Crystal; System; Method; Remark; Transition-state energy relative to the adsorbed state [eV]; TS energy relative to separated reactants [eV]
amorphous HfO2 with a surface F density of 6.7 nm⁻²; reaction F* + Hf(NEtMe)4 → NEtMe* + HfF(NEtMe)3 (Hf(NEtMe)4 = tetrakis(ethylmethylamido)hafnium), 1.19 nm² surface unit cell; rev-vdW-DF2//r²SCAN+rVV10; "r2SCAN+rVV10 missed its lab check on barriers; a higher saddle may lie on the way; crowded by its periodic images; one patch of a glass that a learned potential made; the slab has a lower form"; 0.59; -1.63